DFT results

formula & symmetry & case & theory & result \\
\hline
MgScYO4 & Aem2 & at 6 GPa & DFT (PBE) & longest O bond length in the first coordination shell 2.236 Å; volume change -5.842 % \\
NaSbSeTe & R3m & - & HSE06@PBE & calculated band gap E$_{g}$ 1.27 eV \\